compound & system & method & result \\
\hline
the gas-phase reaction InBr3(OMe2) → InBr3 + Me2O & - & PBE0-D3(BJ) & length of the In-O bond to the dissociating ligand before dissociation 2.276 Å; total Wiberg-Mayer bond order to the leaving ligand 0.28; k_rel (relaxed force constant) of the bond undergoing dissociation 76 N/m; Bader charge of the leaving ligand in the reactant 0.06 e; electronic dissociation energy to frozen fragments 105 kJ mol⁻¹ \\
gas-phase reaction In(dmap)3 → In(dmap)2 + dmap & dmap: 1-dimethylamino-2-propoxo & PBE0-D3(BJ) & length of the In-O bond to the dissociating ligand before dissociation 2.045 Å; length of the In-N bond to the dissociating ligand before dissociation 2.583 Å; total Wiberg-Mayer bond order to the leaving ligand 0.84; Bader charge of the leaving ligand in the reactant -0.63 e; electronic dissociation energy to frozen fragments 373 kJ mol⁻¹ \\